DFT results

## Ba2Pt4Sb3As in P-4m2, #115
r²SCAN results
average Bader charge of Ba: 1.31 e
average Bader charge of Pt: -0.89 e
average Bader charge of Sb: 0.34 e
average Bader charge of As: -0.08 e

## RbRhIO6 in P312, #149
r²SCAN results
average Bader charge of Rb: 0.92 e
average Bader charge of Rh: 1.67 e
average Bader charge of I: 3.46 e
average Bader charge of O: -1.01 e

## HfTaN in P3m1, #156
r²SCAN results
average Bader charge of Hf: 1.49 e
average Bader charge of Ta: 0.40 e
average Bader charge of N: -1.89 e

## V3Co4Ga in P4/mmm, #123
r²SCAN results
average Bader charge of V: 0.97 e
average Bader charge of Co: -0.74 e
average Bader charge of Ga: 0.03 e

## Ac2InSbO7 in Imma
r²SCAN results
average Bader charge of In: 1.98 e
average Bader charge of Ac: 2.29 e
average Bader charge of Sb: 3.01 e
average Bader charge of O: -1.37 e

## ScAuGe in P-6m2, #187
r²SCAN results
average Bader charge of Sc: 1.63 e
average Bader charge of Au: -1.24 e
average Bader charge of Ge: -0.38 e

## CaAgScTe3 in Cmcm, #63
r2SCAN+rVV10 results
average Bader charge of Ag: -0.05 e
average Bader charge of Ca: 1.49 e
average Bader charge of Sc: 1.70 e
average Bader charge of Te: -1.05 e

## platinum triiodide in C2/c, #15
r2SCAN+rVV10 results
average Bader charge of Pt: 0.03 e
average Bader charge of I: -0.01 e

## GaSbO3 in Pcca, #54
r²SCAN results
average Bader charge of Ga: 1.97 e
average Bader charge of Sb: 2.00 e
average Bader charge of O: -1.32 e

## Ba3ZrAs3 in Cmce, #64
r2SCAN+rVV10 results
average Bader charge of Ba: 1.30 e
average Bader charge of Zr: 1.40 e
average Bader charge of As: -1.76 e

## Na2Sb5O3(SCN)2F9 in P-1
r2SCAN+rVV10 results
average Bader charge of F: -0.78 e

## La2Pt4Ga3Si in P-4m2
r²SCAN results
average Bader charge of La: 1.67 e
average Bader charge of Pt: -1.33 e
average Bader charge of Ga: 0.47 e
average Bader charge of Si: 0.56 e